{"compound": "HfSeTe", "system": "2D form, +6% in-plane biaxial strain", "method": "GGA-PBEsol", "energy difference ΔE with respect to the unstrained lattice [meV atom⁻¹]": 54.34, "average in-plane stress (tensile positive) [N/m]": 3.270}